Computed values

crystal, space group, system, method, remark, result
LiAuCl2, R-3m, -, mBEEF, doubtful, hole mass (harmonic mean over directions) 3.117 m_e
MgGeO3, P21/m, -, LMBJ, doubtful, hole mass (harmonic mean over directions) 4.275 m_e
Au2SiO3, P21/m, -, rev-vdW-DF2, doubtful, hole mass (harmonic mean over directions) 1.499 m_e
Hf3S5Se, Cm, +0.75% shear deformation between [010] and [100], r2SCAN+D3(BJ), -, hole mass (harmonic mean over directions) 0.475 m_e; energy relative to the unstrained cell 0.094 meV/atom; shear stress 0.183 GPa
C6H9GaF3NO, P21/c, -, HSE06+D3(BJ), doubtful, hole mass (harmonic mean over directions) 4.262 m_e
K3SbO4, P-43n, -, vdW-DF3-opt2, doubtful, hole mass (harmonic mean over directions) 6.810 m_e
C18H15IF3NO, P1, -, TASK, doubtful, hole mass (harmonic mean over directions) 3.366 m_e
FeGa3, P42/mnm, +6.75% shear deformation between [100] and [001], PBEsol, -, hole mass (harmonic mean over directions) 0.843 m_e; energy relative to the unstrained cell 19.89 meV/atom; shear stress 6.022 GPa
PbHg2S2Se, Cmc21, -, revTPSS, -, hole mass (harmonic mean over directions) 1.338 m_e
V2WO8, P1, "75% unlike-species pairs, P1 ordering", EV93, -, hole mass (harmonic mean over directions) 2.177 m_e
SrTaAsO6, P312, -, PBEsol, doubtful, hole mass (harmonic mean over directions) 5.994 m_e
LuSF, R-3m, +2.25% shear strain between [0001] and [11-20], r2SCAN+D3(BJ)-ATM, -, hole mass (harmonic mean over directions) 0.547 m_e; energy relative to the unstrained cell 0.882 meV/atom; shear stress 0.693 GPa
InGeS3, C2/m, -, r2SCAN+D3(BJ), doubtful, hole mass (harmonic mean over directions) 0.853 m_e
Cu2CdGeSeS3, P1, -, r²SCAN, -, hole mass (harmonic mean over directions) 0.333 m_e
BSb, P42/mnm, -, r²SCAN, -, hole mass (harmonic mean over directions) 0.261 m_e
C2I4O2Pt2, C2/c, pressurized to 4 GPa, r2SCAN+rVV10, -, hole mass (harmonic mean over directions) 1.435 m_e
Mg4ZnSSe4, P1, -3% uniaxial strain along [001], PBEsol, -, "hole mass (harmonic mean over directions) 0.487 m_e; energy relative to the unstrained cell 3.389 meV/atom; uniaxial stress, positive in tension -1.385 GPa"
Li2MgSnS4, I-4, -, TASK, -, hole mass (harmonic mean over directions) 0.964 m_e
LiNbO3-type LiTaO3, -, under uniaxial strain of +2% in the [1-100] direction, PBEsol, doubtful, hole mass (harmonic mean over directions) 1.998 m_e
TlNbF8, Amm2, -, PBEsol, doubtful, hole mass (harmonic mean over directions) 0.919 m_e
BP, P63/mmc, -0.75% (0001) biaxial strain, LDA, -, hole mass (harmonic mean over directions) 0.297 m_e
Cd2HgZnS4, Pm, +3% (001) biaxial strain, LDA, -, "hole mass (harmonic mean over directions) 0.268 m_e; energy relative to the unstrained cell 11.72 meV/atom; mean in-plane stress, positive in tension 2.719 GPa"
BaSrAl4O8, P-31m, -, WC, -, hole mass (harmonic mean over directions) 2.222 m_e
ZrPt2SSe5, Cm, -, OFR2, -, hole mass (harmonic mean over directions) 1.075 m_e
MgHgTe2, Pmn21, -, PBEsol+D3, -, hole mass (harmonic mean over directions) 0.451 m_e
AlB2N3, Cm, -, r2SCAN+rVV10, doubtful, hole mass (harmonic mean over directions) 1.062 m_e
C14H18Au2Cl4N2, C2/m, +1.5% (001) biaxial strain, r2SCAN+D3(BJ), doubtful, hole mass (harmonic mean over directions) 1.638 m_e
Sc2Te3, Fmm2, -, TASK, -, hole mass (harmonic mean over directions) 0.366 m_e
AlInSi2Te6, P312, -, HSE03, doubtful, hole mass (harmonic mean over directions) 0.391 m_e
CaGaNO, Pca21, -, mBJ, doubtful, hole mass (harmonic mean over directions) 1.415 m_e
H3PO4, Cm, pressurized to 1 GPa, HSE06+D3, doubtful, hole mass (harmonic mean over directions) 3.333 m_e
Ba2LaNbO6, C2/m, -, PBEsol, doubtful, hole mass (harmonic mean over directions) 1.428 m_e